{"compound": "bare Si(100), with buckled dimers (p(2×2)) versus amorphous Al2O3 with 7.2 OH per nm²", "system": "initial uptake of AsH3 with no inhibitor, precursor at 10 Pa", "method": "transition-state theory on optB88-vdW//r²SCAN+rVV10 (no better than guessing on published processes)", "remark": "r2SCAN+rVV10 missed its lab check on sticking probabilities; first steps on ideal surfaces, not a film's selectivity; one patch of a glass that a learned potential made; the limits are for a further step that takes 1 s or no time; the slab has a lower form; this approach missed its lab check on selectivity; uptake on Al2O3 may be too low", "lower bound on log10 of the uptake rate on bare silicon relative to Al2O3 at 400 °C": 8.6, "lower bound on log10 of the uptake rate on bare silicon relative to Al2O3 at 500 °C": 5.8, "lower bound on log10 of the uptake rate on bare silicon relative to Al2O3 at 600 °C": 3.6, "upper bound of log₁₀ of the uptake rate on bare silicon relative to Al2O3 at 400 °C": 15.6, "upper bound of log₁₀ of the uptake rate on bare silicon relative to Al2O3 at 500 °C": 16.3, "upper bound of log₁₀ of the uptake rate on bare silicon relative to Al2O3 at 600 °C": 16.0}